Calculated properties

Task: estimate the r2SCAN result for Al$_{4}$Au$_{4}$Ba$_{3}$ (I$\bar{4}$3m).
Answer: mean Bader basin volume V$_{Bader}$ of Ba 27.4 Å³, mean Bader basin volume V$_{Bader}$ of Au 37.5 Å³ and mean Bader basin volume V$_{Bader}$ of Al 11.0 Å³